Computed values

Q: What does r²SCAN+SOC + Boltzmann transport with a constant mean free path give for fluorite-type AuGa<sub>2</sub> (r2SCAN-relaxed structure) (remark: the same calculation in r2SCAN missed its lab check)?
A: The ordinary weak-field Hall coefficient at 295 K (negative if electron-like) is 0.626 ×10⁻¹⁰ m³/C.

Task: estimate the HSE06 + Boltzmann transport with a constant mean free path result for SrNi<sub>2</sub>P<sub>4</sub> [Fddd, #70] (r2SCAN-relaxed structure, a < b < c) (remark: the same calculation in r2SCAN missed its lab check).
Answer: ordinary weak-field Hall coefficient at 295 K (negative if electron-like) (field along a) 1.20 ×10⁻¹⁰ m³/C, ordinary weak-field Hall coefficient at 295 K (negative if electron-like) (field along b) -3.47 ×10⁻¹⁰ m³/C, ordinary weak-field Hall coefficient at 295 K (negative if electron-like) (field along c) 2.41 ×10⁻¹⁰ m³/C and ordinary weak-field Hall coefficient at 295 K (negative if electron-like) (averaged over directions) 0.048 ×10⁻¹⁰ m³/C

Task: estimate the PBEsol + Boltzmann transport with a constant relaxation time result for LuCoGa<sub>5</sub> [P4/mmm, #123] (r2SCAN-relaxed structure) (remark: the same calculation in r2SCAN missed its lab check on Hall coefficients for a constant mean free path; the mean Hall coefficient's sign depends on the scattering that is assumed).
Answer: ordinary weak-field Hall coefficient at 295 K (negative if electron-like) (field along a) 0.815 ×10⁻¹⁰ m³/C, ordinary weak-field Hall coefficient at 295 K (negative if electron-like) (field along c) -2.60 ×10⁻¹⁰ m³/C and ordinary weak-field Hall coefficient at 295 K (negative if electron-like) (averaged over directions) -0.323 ×10⁻¹⁰ m³/C

Task: estimate the LAK + Boltzmann transport with a constant mean free path result for cubic perovskite CsAuCl<sub>3</sub> (r2SCAN-relaxed structure) (remark: the same calculation in r2SCAN missed its lab check; without dispersion, so weakly bound layers or chains may lie too far apart).
Answer: ordinary weak-field Hall coefficient at 295 K (negative if electron-like) 4.95 ×10⁻¹⁰ m³/C